First-principles data

optB88-vdW//rev-vdW-DF2 predicts that the dissociation of adsorbed CH2NH to adsorbed CH2 and NH on Si-terminated HfSi(210) (lattice constants b < c < a) (remark: the same calculation in rev-vdW-DF2 missed its lab check) has an Ea from the adsorbed reactant of 1.23 eV and an apparent activation energy relative to the gas-phase reactant of -0.63 eV.
r2SCAN+rVV10//rev-vdW-DF2 predicts that the reaction Ni(CH2CHCH2)(Cp)* → Ni(cyclo[CCHCHCHCH])(CH2CHCH2)* + H* on Ni/Si-terminated NiSi(111) precovered with 7.8 Ni per nm² (1.16 nm² surface supercell) (remark: the same calculation in rev-vdW-DF2 missed its lab check on clean surfaces' barriers; an adsorbed state may be short-lived) has an Ea from the adsorbed reactant of 0.75 eV.
optB88-vdW//rev-vdW-DF2 gives Mo(CO)6(ads) → Mo(CO)5(ads) + CO(ads) on Si-terminated MoSi2(112) (tetragonal phase) precovered with 6.1×10¹⁴ Cl atoms/cm² (1.65 nm² surface supercell) (remark: the same calculation in rev-vdW-DF2 missed its lab check on clean surfaces' barriers; the surface itself rearranges; the search may have missed a lower arrangement of the layer; may include a further rebuilding of the surface) an Ea from the adsorbed reactant of 1.55 eV and an apparent activation energy relative to the gas-phase reactant of 0.84 eV.
RPBE//rev-vdW-DF2 gives the reaction AlH3(N(CH3)3)* → AlH3* + N(CH3)3* on Al-terminated Al3Ta(110) precovered with 5.7 I per nm² (1.4 nm² cell) (remark: the layer rearranges into a higher form than its reference, and a lower one may exist; an adsorbed state may be short-lived; the surface itself rearranges; only an estimate, as no saddle converged) an Ea from the adsorbed reactant of 0.88 eV.